We ran DFT-LDA on monoclinic ordered AlP0.625As0.375 in Pm and found that its hole mass (harmonic mean over directions) is 0.308 m_e.
We ran DFT (PBEsol) on Ba2SiO4 in P21/m (-2.4% biaxial strain in the (100) plane) (remark: doubtful: two programs disagree under PBEsol) and found that its hole mass (harmonic mean over directions) is 5.795 m_e.